PdSe2 (space group Pa-3), (1 0 0) slab, d_slab = 6.2 Å by GGA-PBEsol -> specific surface energy 0.33 J/m2
W2Nb (space group Fmmm), (0 1 0) slab, d_slab = 9.1 Å by PET-OMat-S (machine-learned potential) -> specific surface energy 2.88 J/m2
RuMg3C4 (space group Immm), (1 0 0) slab, d_slab = 5.1 Å by r2SCAN+D3(BJ) -> specific surface energy 1.62 J/m2
fluorite-type CoSi2 (space group Fm-3m), (1 1 1) slab, d_slab = 6.2 Å by DFT-LDA (remark: doubtful: it includes the strain energy of another functional's geometry) -> specific surface energy 1.80 J/m2
MgGeN2 (space group P3m1), (11-20) slab, d_slab = 4.9 Å by r2SCAN+D3(BJ) -> specific surface energy 1.65 J/m2
N-phase NbNaO3, (11-20) slab, d_slab = 5.4 Å by DFT-LDA -> specific surface energy 0.97 J/m2
AlGaInP3 (space group P3m1), (11-20) slab, d_slab = 8.0 Å by GGA-PBE -> specific surface energy 0.66 J/m2
In2PAs (space group P3m1), (11-20) surface, 8.6 Å film by PET-OMat-S (machine-learned potential) -> specific surface energy 0.44 J/m2
Nb3Ta2CN4 (space group I4/mmm), (1 1 0) slab, d_slab = 8.8 Å by GGA-PBEsol -> specific surface energy 1.44 J/m2
InAl2P2As (space group P3m1), (11-20) surface, 6.0 Å film by GGA-PBEsol -> specific surface energy 0.85 J/m2
Mo3W2Nb (space group Cmm2), (0 1 0) slab, d_slab = 9.0 Å by PET-OMat-S (machine-learned potential) -> specific surface energy 2.82 J/m2
SnCuAgSe3 (space group Cm), (0 1 0) slab, d_slab = 8.3 Å by PET-MAD-S 1.6 (machine-learned potential) -> specific surface energy 0.32 J/m2
AlGaNAs (space group R3m), (11-20) slab, d_slab = 7.1 Å by PET-OMAD-S (machine-learned potential) -> specific surface energy 0.32 J/m2
Nb4CoSi (space group P4/mcc), (101) surface, 5.8 Å film by GGA-PBEsol -> specific surface energy 2.71 J/m2
zinc-blende GaAs (space group F-43m), (110) surface, 16.3 Å film by optB88-vdW (remark: doubtful: it includes the strain energy of another functional's geometry) -> specific surface energy 0.72 J/m2; vs measured: surface energy = 0.86 J/m² (zinc-blende, (110) face)
rock-salt TiN (space group Fm-3m), (110) surface, 8.9 Å film by MEAM (force field) -> specific surface energy 2.45 J/m2